Relaxed structures from a DFT study of La on Al's site next to interstitial O in Al2O3 (R-3c)

They can include metastable forms, forms that only their symmetry keeps from distorting, and reference structures, such as a clean host or a free molecule. Many lattices were held, and may come from another functional. Learned potentials proposed many of the starting structures, and made any amorphous part.

A supercell with the defect (75 Al, 1 La and 115 O atoms, charge +2, net moment 2 μB), relaxed in HSE06:
191
Lattice="4.7596 10.9917 -4.3321 7.1393 -9.6178 -4.3321 -11.8989 -1.374 -4.3321" pbc="T T T"
Al -0.023 0.005 -11.028
Al -0.04 -2.778 -10.564
Al -2.389 1.426 -10.559
Al 2.415 1.355 -10.55
O 1.637 -2.84 -9.783
O -0.727 -1.263 -9.766
O -3.267 0.009 -9.775
O 1.449 -0.004 -9.765
O 6.215 0.008 -9.756
O -0.726 1.262 -9.768
O 1.641 2.837 -9.774
O -3.101 -5.388 -9.737
O -0.923 -4.144 -9.733
O -3.103 -2.869 -9.747
O 4.037 -1.267 -9.743
O 4.045 1.265 -9.731
O -3.118 2.884 -9.72
O -0.926 4.137 -9.723
O -3.12 5.403 -9.732
Al 0.004 -5.498 -8.896
Al -4.745 -5.414 -8.885
Al -2.379 -1.382 -8.915
Al 2.383 -1.378 -8.907
Al 7.09 -1.391 -8.916
Al -4.759 2.755 -8.897
Al -0.001 2.754 -8.903
Al 4.767 2.753 -8.918
Al -2.325 6.807 -8.848
Al -2.36 -4.124 -8.417
Al 2.366 -4.115 -8.418
Al 9.464 -0.092 -8.429
Al -4.72 0.022 -8.437
Al -0.005 -0.008 -8.413
Al 4.764 0.016 -8.422
Al -2.38 4.098 -8.402
Al 2.385 4.124 -8.423
Al -4.811 -8.163 -8.346
Al -4.752 8.193 -8.284
O -3.858 -9.675 -7.702
O 10.3 1.468 -7.701
O -6.454 8.183 -7.674
O -1.623 -8.355 -7.571
O -4.029 -6.741 -7.558
O 0.733 -6.746 -7.576
O -6.213 -5.471 -7.555
O -1.455 -5.503 -7.576
O 3.267 -5.472 -7.571
O -4.01 -4.232 -7.576
O 0.721 -4.228 -7.592
O 5.47 -4.21 -7.595
O -6.346 -2.649 -7.612
O -1.646 -2.636 -7.596
O 3.098 -2.627 -7.596
O 7.858 -2.644 -7.575
O -3.822 -1.369 -7.6
O 0.921 -1.37 -7.585
O 5.68 -1.361 -7.594
O -6.361 -0.087 -7.603
O -1.647 -0.115 -7.595
O 3.103 -0.111 -7.602
O 7.862 -0.116 -7.588
O -4.013 1.497 -7.588
O 0.727 1.48 -7.599
O 5.516 1.499 -7.601
O -6.195 2.75 -7.576
O -1.448 2.737 -7.582
O 3.31 2.745 -7.604
O 8.055 2.767 -7.576
O -4.028 4.015 -7.567
O 0.738 3.991 -7.578
O 5.481 4.02 -7.583
O -6.413 5.591 -7.578
O -1.654 5.587 -7.564
O 3.103 5.596 -7.581
O 0.909 6.848 -7.598
O -3.821 6.854 -7.579
O -1.655 8.118 -7.587
O -6.441 -8.319 -7.496
O 10.432 -1.422 -7.535
O -3.999 9.723 -7.51
Al -0.003 -2.757 -6.751
Al 4.756 -2.725 -6.757
Al 2.378 1.378 -6.822
Al -2.373 -6.863 -6.726
Al 2.366 -6.86 -6.731
Al -7.159 -6.825 -6.709
Al 9.502 -2.78 -6.722
Al -4.726 -2.749 -6.746
Al -7.091 1.396 -6.729
Al -2.374 1.367 -6.743
Al 7.154 1.374 -6.748
Al -4.765 5.473 -6.719
Al 0.003 5.476 -6.739
Al 4.744 5.492 -6.737
Al -2.342 9.615 -6.72
Al 2.389 -9.607 -6.264
Al -0.011 -5.49 -6.254
Al 4.67 -5.435 -6.251
Al -2.391 -1.377 -6.277
Al 2.377 -1.374 -6.264
Al 7.162 -1.378 -6.274
Al -7.049 -1.31 -6.336
Al -9.507 2.748 -6.251
Al 0.009 2.735 -6.252
Al -4.733 2.757 -6.251
Al 4.805 2.758 -6.292
Al 2.353 6.854 -6.262
Al -4.758 -5.497 -6.243
Al -2.379 6.862 -6.225
Al 7.122 6.869 -6.247
O -7.922 -2.779 -5.554
O 3.95 1.333 -5.508
O 4.067 -9.729 -5.435
O 1.652 -8.125 -5.417
O -0.927 -6.875 -5.42
O 3.767 -6.811 -5.394
O -3.109 -5.62 -5.411
O 1.619 -5.588 -5.401
O 6.358 -5.421 -5.395
O -5.488 -4.009 -5.409
O -0.731 -4.017 -5.419
O 4.006 -3.975 -5.416
O -3.303 -2.755 -5.427
O 1.455 -2.75 -5.431
O 6.216 -2.711 -5.418
O -9.646 -1.599 -5.356
O -5.466 -1.48 -5.434
O -0.741 -1.519 -5.447
O 4.043 -1.486 -5.446
O -7.795 0.143 -5.429
O -3.117 0.113 -5.44
O 1.664 0.139 -5.409
O 6.467 0.117 -5.437
O -10.476 1.388 -5.388
O -5.651 1.393 -5.409
O -0.929 1.355 -5.441
O -7.86 2.633 -5.411
O -3.101 2.641 -5.411
O 1.701 2.612 -5.421
O 6.44 2.643 -5.426
O -5.49 4.238 -5.414
O -0.723 4.216 -5.407
O 4.04 4.195 -5.416
O -3.318 5.499 -5.413
O 1.448 5.478 -5.416
O 6.212 5.497 -5.405
O -0.746 6.735 -5.413
O 4.006 6.67 -5.406
O 1.532 8.304 -5.447
O 6.403 8.386 -5.411
O 3.635 9.233 -5.402
O 6.186 -7.74 -5.349
Al -2.381 -4.131 -4.58
Al 2.366 -4.113 -4.575
Al -0.059 -0.073 -4.631
Al 4.863 -0.057 -4.627
Al -4.746 -0.003 -4.582
Al -2.389 4.133 -4.572
Al 2.383 4.123 -4.585
Al 4.639 -8.177 -4.532
Al -9.374 0.082 -4.513
Al 4.74 8.086 -4.543
Al 2.669 1.363 -4.286
Al 2.345 -6.829 -4.087
Al -4.76 -2.757 -4.102
Al -0.001 -2.763 -4.105
Al 4.78 -2.759 -4.113
Al -7.078 1.397 -4.086
Al -2.4 1.38 -4.097
Al 4.754 5.44 -4.092
Al -0.009 5.507 -4.101
O 0.339 1.554 -3.355
O -1.666 -2.887 -3.279
O 3.133 -2.883 -3.272
O -4.054 -1.266 -3.268
O 0.806 -1.242 -3.336
O -6.207 0.003 -3.251
O -1.506 -0.04 -3.321
O 3.452 -0.04 -3.339
O 3.175 2.862 -3.286
O 3.093 -5.368 -3.232
O 0.915 -4.107 -3.231
O -4.033 1.269 -3.242
O -1.72 2.921 -3.243
O 0.921 4.14 -3.232
O 3.107 5.358 -3.243
O 1.535 1.215 -2.908
Al -2.432 -1.425 -2.461
Al 2.462 -1.403 -2.548
Al -0.164 3.028 -2.293
La 0.032 -0.01 -1.304
